Within DFT-LDA, In₂PdSr₂ (0 1 0) (C2/m) (8.8 Å film) (remark: doubtful: it includes the strain energy of another functional's geometry) is found to have a surface energy γ of 0.91 J m⁻².

Within HSE, AuBa₂O₄ (0 0 1) (I4/mmm) (12.9 Å film) (remark: doubtful: it includes the strain energy of another functional's geometry) is found to have a surface energy γ of 0.49 J m⁻².